Simulation summary

LAK on r²SCAN geometries gives R3m InGaZnO4 with 11.1% of the Ga atoms replaced by Mn (1.4×10²¹ cm⁻³) (crystalline, Ga and Zn in distinct layers, ordered neutral dopants, lattice constants fixed at pristine r2SCAN values, SOC neglected) (remark: not checked against measurements; the valence band edge is ill-defined) a majority-spin VB edge shift (doped − undoped), lowest split level of -0.042 eV, a majority-spin spectral weight of the lowest VBM sublevel of 49 %, a majority-spin VB edge shift (doped − undoped), second-lowest split level of 0.147 eV and a spectral weight of the 2nd-lowest sublevel of the split VB edge for majority spin of 42 %.
TASK on r²SCAN geometries gives R3m InGaZnO4 with 25% of the Ga atoms replaced by Sb (3.1×10²¹ cm⁻³) (ordered uncharged dopants of point symmetry m, crystal with separate gallium and zinc layers, r2SCAN-optimized lattice of the undoped material, spin-orbit effects ignored) (remark: not checked against measurements) a doping-induced shift of the lowest sublevel of the split valence band edge of -0.068 eV, a VBM spectral weight (lowest split component) of 39 %, a doping-induced shift of the second-lowest VBM-derived level of 0.009 eV and a share of the valence-band-edge spectral weight in the second-lowest split level of 43 %.